PBEsol on rescaled r2SCAN geometries gives an excess hydrogen atom in a-Ti47N33O20 (average over simulation cells, zero-point energy not included) (remark: not checked against measurements; for H in metallic glasses such barriers are mostly above the measured ones; a learned potential made the glass) an Ea for permeation from H2(g) per atom of 1.01 eV and an Ea,diff of 1.63 eV.
RPBE on rescaled r2SCAN geometries predicts that an excess carbon atom in a-Al60Ti40 (in one cell, at the highest saddle of the easiest endless path, with nearby atoms Al 1.94, Ti 2.01, Ti 2.01, Ti 2.07, Al 2.13 Å away, without zero-point energy) (remark: not checked against measurements; for H in metallic glasses such barriers are mostly above the measured ones; a learned potential made the glass) has a permeation barrier per C atom with respect to diamond of 0.78 eV and an Ea,diff of 1.83 eV.
DFT-r2SCAN gives an excess hydrogen atom in a-Cu60Zr40 (average over simulation cells, zero-point energy not included) (remark: this method missed its lab check on diffusion barriers; for H in metallic glasses such barriers are mostly above the measured ones; a learned potential made the glass) an Ea for permeation from H2(g) per atom of -0.12 eV and an Ea,diff of 0.79 eV.
RPBE on rescaled r2SCAN geometries predicts that an excess carbon atom in a-W64B20N16 (in one cell, at the highest saddle of the easiest endless path, with nearby atoms B 1.68, W 2.02, W 2.08, W 2.22, W 2.35 Å away, without zero-point energy) (remark: not checked against measurements; for H in metallic glasses such barriers are mostly above the measured ones; a learned potential made the glass) has a permeation barrier per C atom with respect to diamond of 2.38 eV.
PBEsol on rescaled r2SCAN geometries predicts that an extra Cl atom in amorphous W64B20N16 (mean over cells, without zero-point energy) (remark: not checked against measurements; an unconverged hop may be higher; leaves out a cell with no converged saddle; for H in metallic glasses such barriers are mostly above the measured ones; a learned potential made the glass) has an Ea for permeation from Cl2(g) per atom of 4.72 eV.
RPBE on rescaled r2SCAN geometries predicts that an extra O atom in amorphous Ti60Ni40 (in one cell, at the highest saddle of the easiest endless path, with nearby atoms Ti 1.93, Ni 1.96, Ti 1.97, Ti 2.08 Å away, without zero-point energy) (remark: not checked against measurements; for H in metallic glasses such barriers are mostly above the measured ones; a learned potential made the glass) has a permeation activation energy (per atom, referenced to gas-phase triplet O2) of -3.17 eV and an Ea,diff of 1.73 eV.
RPBE on rescaled r2SCAN geometries gives an excess fluorine atom in a-Ru80P20 (average over simulation cells, zero-point energy not included) (remark: not checked against measurements; leaves out a cell with no converged saddle; for H in metallic glasses such barriers are mostly above the measured ones; a learned potential made the glass) an Ea for permeation from F2(g) per atom of 1.36 eV.